NbWS2Se2 [P3m1]
functional: DFT (LDA)
remark: doubtful: it includes the strain energy of another functional's geometry
E$_{form}$: -0.93 eV/atom

Nb$_{5}$O$_{15}$Ta [P1]
functional: DFT (r2SCAN)
E$_{form}$: -2.87 eV/atom

ordered LiMg$_{0.75}$Cd$_{0.25}$ [R$\bar{3}$m]
functional: PW91
remark: doubtful: it includes the strain energy of another functional's geometry
E$_{form}$: -0.11 eV/atom

MoS$_{6}$TiW [Cm], sheet, 1 layer
functional: PBE+D3(BJ)
E$_{form}$: -0.94 eV/atom

KNa$_{2}$Nb$_{2}$O$_{9}$Ta [Pm]
functional: DFT (PBEsol)
E$_{form}$: -2.65 eV/atom

TaW$_{2}$ [Fmmm]
functional: optB86b-vdW
remark: doubtful: it includes the strain energy of another functional's geometry
E$_{form}$: -0.06 eV/atom

Cs$_{2}$Se$_{3}$ [Cmc2$_{1}$]
functional: DFT (r2SCAN)
remark: doubtful: it includes the strain energy of another functional's geometry
E$_{form}$: -1.00 eV/atom

L12 AgAu3 [Pm-3m]
functional: DFT (LDA)
remark: doubtful: it includes the strain energy of another functional's geometry
E$_{form}$: -0.01 eV/atom

CaCl$_{2}$ [Fm$\bar{3}$m]
functional: DFT (LDA)
E$_{form}$: -2.66 eV/atom
lab value: CaCl2 (Pnnm): formation enthalpy = -795.8 kJ/mol

As$_{2}$MoPTaW [Cm]
functional: DFT (LDA)
E$_{form}$: -0.43 eV/atom

CuSbSr [P6$_{3}$/mmc]
functional: DFT (PBEsol)
E$_{form}$: -0.71 eV/atom

Al$_{12}$MoNb$_{2}$Ta [Pmmm]
functional: DFT (LDA)
remark: doubtful: it includes the strain energy of another functional's geometry
E$_{form}$: -0.37 eV/atom

BiSbSe$_{3}$ [R3m]
functional: DFT (LDA)
E$_{form}$: -0.31 eV/atom

NbSe$_{4}$W [Cm], sheet, 1 layer
functional: DFT (r2SCAN)
remark: doubtful: it includes the strain energy of another functional's geometry
E$_{form}$: -0.77 eV/atom

ordered Sn$_{0.5}$Ge$_{0.5}$S$_{0.5}$Te$_{0.5}$ [R3m]
functional: DFT (PBE)
E$_{form}$: -0.23 eV/atom

ReTi [Cmmm]
functional: DFT (PBEsol)
remark: doubtful: it includes the strain energy of another functional's geometry
E$_{form}$: -0.33 eV/atom

Ba$_{2}$O$_{9}$SrTi$_{3}$ [Amm2]
functional: MACE-MPA-0 (machine-learned potential)
E$_{form}$: -3.25 eV/atom

Cr2PAs [Pmn21]
functional: DFT (PBE)
remark: doubtful: it includes the strain energy of another functional's geometry
E$_{form}$: -0.28 eV/atom

ordered Cs$_{0.5}$K$_{0.5}$Br [R$\bar{3}$m]
functional: DFT (PBEsol)
remark: doubtful: it includes the strain energy of another functional's geometry
E$_{form}$: -1.87 eV/atom

ordered Hf$_{0.25}$Zr$_{0.75}$N [Cmmm]
functional: DFT (PBE)
E$_{form}$: -1.75 eV/atom

Ti2WSi5Ge [C2]
functional: PET-OMAD-S (machine-learned potential)
E$_{form}$: -0.54 eV/atom

ordered Zr$_{0.5}$Ti$_{0.5}$Si$_{0.5}$Ge$_{0.5}$ [P2$_{1}$/m]
functional: DFT (PBEsol)
E$_{form}$: -0.84 eV/atom

Y2ScInN4 [R-3m]
functional: SevenNet-l3i5 (machine-learned potential)
E$_{form}$: -1.28 eV/atom

ordered MoAs$_{0.5}$P$_{0.5}$ [Pmn2$_{1}$]
functional: DFT (LDA)
remark: doubtful: it includes the strain energy of another functional's geometry
E$_{form}$: -0.44 eV/atom